DFT results

La3Cu8Ga3 (C2/m)
functional: r2SCAN
resistivity times mean free path along worst axis: 24.4 ×10⁻¹⁶ Ω m²

NbZr2C3 (Pnma)
functional: r2SCAN
resistivity times mean free path along worst axis: 17.4 ×10⁻¹⁶ Ω m²

eta-Hf3N2 (R-3m)
functional: r2SCAN
resistivity times mean free path along worst axis: 23.6 ×10⁻¹⁶ Ω m²

InFe2Ti3 (P4/mmm)
functional: r2SCAN
resistivity times mean free path along worst axis: 21.5 ×10⁻¹⁶ Ω m²
spin polarisation of current: 73 %

Pa2RbCs2O7 (I4/mmm)
functional: r2SCAN
resistivity times mean free path along worst axis: 175 ×10⁻¹⁶ Ω m²

Cu5Pt6Pd (P2/m)
functional: r2SCAN
resistivity times mean free path along worst axis: 12.9 ×10⁻¹⁶ Ω m²

Sn4RhMn (I422)
functional: r2SCAN
resistivity times mean free path along worst axis: 35.4 ×10⁻¹⁶ Ω m²

Nb2Sr2O5N (P4/mmm)
functional: r2SCAN
resistivity times mean free path along worst axis: 21.5 ×10⁻¹⁶ Ω m²

RhNiCaAs2 (P4/nmm)
functional: r2SCAN
resistivity times mean free path along worst axis: 30.9 ×10⁻¹⁶ Ω m²

IrRuSc4 (P4/mmm)
functional: r2SCAN
resistivity times mean free path along worst axis: 29.1 ×10⁻¹⁶ Ω m²
spin polarisation of current: 4 %

La2Ag3In5 (Cmc21)
functional: r2SCAN
resistivity times mean free path along worst axis: 60.3 ×10⁻¹⁶ Ω m²

Au6AgLa2 (P-3m1)
functional: r2SCAN
resistivity times mean free path along worst axis: 19.9 ×10⁻¹⁶ Ω m²

Ga2AgY2 (P4/mbm)
functional: r2SCAN
resistivity times mean free path along worst axis: 18.1 ×10⁻¹⁶ Ω m²

Rh3Fe2 (P-3m1)
functional: r2SCAN
resistivity times mean free path along worst axis: 65.0 ×10⁻¹⁶ Ω m²

In2Pd3Ca (P63/mmc)
functional: r2SCAN
resistivity times mean free path along worst axis: 21.6 ×10⁻¹⁶ Ω m²

CrRh4Zn3 (P4/mmm)
functional: r2SCAN
resistivity times mean free path along worst axis: 15.2 ×10⁻¹⁶ Ω m²

Ni2Cu7Zn3 (I4/mmm)
functional: r2SCAN
resistivity times mean free path along worst axis: 9.13 ×10⁻¹⁶ Ω m²

AgMg4Ca (Pmma)
functional: r2SCAN
resistivity times mean free path along worst axis: 24.5 ×10⁻¹⁶ Ω m²

La6Fe2Zn (Immm)
functional: r2SCAN
resistivity times mean free path along worst axis: 43.1 ×10⁻¹⁶ Ω m²
spin polarisation of current: 14 %

CoMgAs (Pnma)
functional: r2SCAN
resistivity times mean free path along worst axis: 79.7 ×10⁻¹⁶ Ω m²

SnTiScC (P-3m1)
functional: r2SCAN
resistivity times mean free path along worst axis: 43.7 ×10⁻¹⁶ Ω m²

Al5CuPdBa (Imm2)
functional: r2SCAN
resistivity times mean free path along worst axis: 21.9 ×10⁻¹⁶ Ω m²

Sr3In2Si2 (Immm)
functional: r2SCAN
resistivity times mean free path along worst axis: 352 ×10⁻¹⁶ Ω m²

CuCoScSi2 (I-4m2)
functional: r2SCAN
resistivity times mean free path along worst axis: 19.2 ×10⁻¹⁶ Ω m²
spin polarisation of current: 57 %

Na3Ca2ZrO6 (C2/m)
functional: r2SCAN
resistivity times mean free path along worst axis: 77.2 ×10⁻¹⁶ Ω m²
spin polarisation of current: -100 %

SnAg2CeBr8 (P2/m)
functional: r2SCAN+rVV10
resistivity times mean free path along worst axis: 384 ×10⁻¹⁶ Ω m²
spin polarisation of current: -14 %

SnZr (Pnma)
functional: r2SCAN
resistivity times mean free path along worst axis: 57.0 ×10⁻¹⁶ Ω m²

La2BaTe3 (Immm)
functional: r2SCAN+rVV10
resistivity times mean free path along worst axis: 26.2 ×10⁻¹⁶ Ω m²

BiMg5Sb2 (Immm)
functional: r2SCAN+rVV10
resistivity times mean free path along worst axis: 47.1 ×10⁻¹⁶ Ω m²

Ti2MnFe3 (P63/mmc)
functional: r2SCAN
resistivity times mean free path along worst axis: 24.5 ×10⁻¹⁶ Ω m²
spin polarisation of current: -9 %

RhLa6Sb2 (P-62m)
functional: r2SCAN+rVV10
resistivity times mean free path along worst axis: 39.3 ×10⁻¹⁶ Ω m²
spin polarisation of current: 5 %

Sc2GaC (C2/c)
functional: r2SCAN
resistivity times mean free path along worst axis: 216 ×10⁻¹⁶ Ω m²